Calculated properties

- hexagonal CsPbSb (space group P6<sub>3</sub>mc, No. 186): GGA-PBEsol Debye temperature (elastic) 126.0 K
- WCu2Ag (space group P4/mmm): GGA-PBEsol Debye temperature (elastic) 312.0 K